Simulation summary

orthorhombic NaV2O4 in #59 by r²SCAN+U, with HSE06's ε∞ => highest optical phonon frequency for q → 0 including the nonanalytic term 745 cm⁻¹, maximum principal refractive index n_max 2.57
rhombohedral Th5C in #166 by r2SCAN => net magnetic moment μ 0.00 Bohr magnetons per atom